Simulation summary

MnW3B8 (Pm) was studied in r2SCAN meta-GGA, where its energy of formation equals -0.30 eV/atom.
Within DFT (PBEsol), Sc2Rh6B (Fm-3m, No. 225) is found to have a volume of 13.8 Å³/atom.
a (100)-oriented PdAg4Sn surface (C2/m, No. 12) (8.6-Å-thick slab) was studied in DFT (PBEsol) (remark: doubtful), where its work function equals 4.39 eV.
K2MnI2Cl4 (I4/mmm, No. 139) was studied in r2SCAN meta-GGA, where its largest spin moment on one atom equals 3.162 μB.
Within HSE06 hybrid DFT, La5Co2Te (Fmmm, No. 69) (remark: doubtful: this method may have relaxed the cell to another structure than the given one) is found to have a density of states within about 0.4 eV of the Fermi level of 0.748 states/eV per atom.
Within optB88-vdW, a neutral Mo vacancy (next to 4 Se and 2 Te) in TaMoSe3Te (Pmm2) (24-atom cell) (remark: doubtful: the cells may differ in a second way, such as a distortion that only some of them made, so their differences needn't come from the stated change) is found to have a density of states within about 0.4 eV of the Fermi level of 0.468 states/eV per atom.
Within HSE06 hybrid DFT, La on the Ba site in Ba2SrAu (P4/mmm, No. 123) (1 out of 16) is found to have a density of states within about 0.4 eV of the Fermi level of 0.880 states/eV per atom.
Within DFT-LDA, a (100)-oriented CaTl2Br4 surface (C2/m, No. 12) (12.2-Å-thick slab) (remark: doubtful: it includes the strain energy of another functional's geometry) is found to have a surface energy of 0.10 J/m2.
Within DFT-LDA, AlGa3O4 (C2, No. 5) (remark: doubtful: it includes the strain energy of another functional's geometry) is found to have an energy of formation of -2.02 eV/atom.
A neutral O-site vacancy (next to 1 V) in HfV2WO10 (P4, No. 75) (28-atom cell, chemical potentials of the pure elements) was studied in r2SCAN meta-GGA, where its defect formation energy equals 3.62 eV.
Within revTPSS, MgPt3 (I4/mmm, No. 139) is found to have a density of states within about 0.4 eV of the Fermi level of 0.686 states/eV per atom.
Within HSE06 hybrid DFT, a (100)-oriented Ag2In3 surface (C2/m, No. 12) (13.5-Å-thick slab) is found to have a density of states within about 0.2 eV of the Fermi level of 0.317 states/eV per atom.
Within B3LYP, BaInVF6 (P3m1, No. 156) is found to have a calculated widest gap near the Fermi level of 3.471 eV, a calculated gap between filled and empty levels of 3.471 eV and a largest spin moment on one atom of 1.642 μB.
A neutral native C interstitial in Zr2Ta2MoC5 (C2/m, No. 12) (30-atom cell, chemical potentials of the pure elements) was studied in SevenNet-0 (machine-learned potential), where its defect formation energy equals 2.76 eV.
Ga4Al2AsSb5 (C2, No. 5) was studied in r2SCANh, where its calculated band gap equals 1.25 eV.
Within r2SCAN+SOC, a neutral Al-site vacancy (4-fold site) in SrAl3Si (I4mm, No. 107) (45-atom cell, chemical potentials of the pure elements) (remark: doubtful: it includes the strain energy of another functional's geometry) is found to have a defect formation energy of 0.47 eV.
Within r2SCAN meta-GGA, a neutral C vacancy (site 3 of 6) in Nb2W3MoC6 (Pmm2) (48-atom cell) is found to have a mean outward shift of the defect site's first shell of neighbours of 0.025 Å and a largest shift of a host atom of 0.053 Å.
The (001) surface of MgScPt (Pnma) (8.3 Å film) was studied in v2-sregTM, where its work function equals 3.48 eV.
Within DFT (PBEsol), Co2Cu2Al (I4/mmm, No. 139) is found to have a density of states within about 0.2 eV of the Fermi level of 1.033 states/eV per atom, a spin polarisation near the Fermi level of -59.82 % and a largest spin moment on one atom of 0.658 μB.
ScBi3O6 (P21/c) was studied in SevenNet-l3i5 (machine-learned potential) (remark: without LO-TO splitting), where its top optical phonon equals 528 cm-1.
Within HSE06 hybrid DFT, a 2D slab of La2GeI2 (R-3m, No. 166) (3-layer slab) is found to have a calculated band gap of 0.72 eV.
Mg2Cd5HgTe8 (Cm, No. 8) was studied in DFT (PBEsol), where its energy of formation equals -0.46 eV/atom.
Within TASK, the (10-10) surface of Mg3N2 (P63/mmc) (6.0 Å film) is found to have an ionization energy of 2.78 eV.
Within DFT (PBEsol), MgZnAg4Si2S8 (Amm2) is found to have a calculated band gap of 1.21 eV.